Simulation summary

1. intermetallic Fe7Ni (space group P-6m2): DFT-PBEsol magnetic moment 0.21 μB per atom
2. orthorhombic lanthanum manganite, (001) in-plane biaxial strain of +0.8%: DFT (r2SCAN) magnetic moment 0.80 μB per atom